Computed values

CdHg2Te6Zn3 [No. 156], neutral Cd-on-Hg antisite defect (CdHg) (site 2 of 2), relative to the pure elements, supercell of 36 atoms
functional: GGA-PBE
remark: doubtful: it includes the strain energy of another functional's geometry
defect formation enthalpy ΔHf: -0.57 eV

F8FeMg3 [No. 65], neutral F vacancy (VF) (site 1 of 3), relative to the pure elements, supercell of 24 atoms
functional: PW91
remark: doubtful: it includes the strain energy of another functional's geometry
defect formation enthalpy ΔHf: 5.77 eV

AlO4V2 [No. 141], neutral Al-on-vanadium antisite defect (Al_V), relative to the pure elements, supercell of 28 atoms
functional: GGA-PBEsol
remark: doubtful: it includes the strain energy of another functional's geometry
defect formation enthalpy ΔHf: -1.26 eV

Al3AsInN3 [No. 156], neutral As-on-Al antisite defect (AsAl) (next to 1 N), (0001) biaxial strain ε = +3% (indexed on the ordered crystal's axes), 32 atoms per cell, elemental reference states
functional: GGA-PBE
remark: doubtful: it includes the strain energy of another functional's geometry
defect formation enthalpy ΔHf: 0.72 eV

Ge2N2O [No. 36], neutral O vacancy (VO), relative to the pure elements, supercell of 30 atoms
functional: GGA-PBE
remark: doubtful: it includes the strain energy of another functional's geometry
defect formation enthalpy ΔHf: 2.80 eV

D022-Ga3Ti [No. 139], neutral Ga vacancy (VGa) (site 2 of 2), supercell of 36 atoms, under titanium-rich conditions
functional: GGA-PBEsol
defect formation enthalpy ΔHf: 1.29 eV

4H-Ge, neutral lattice vacancy (VGe) (site 2 of 2), (0001) biaxial strain ε = -3%, 32-atom cell, relative to the pure elements
functional: r²SCAN
remark: doubtful: it includes the strain energy of another functional's geometry
defect formation enthalpy ΔHf: 2.81 eV

BiPd [No. 194], neutral H at an interstitial site (H_i), supercell of 32 atoms, under palladium-rich conditions
functional: GGA-PBE
remark: doubtful: it includes the strain energy of another functional's geometry
defect formation enthalpy ΔHf: 0.90 eV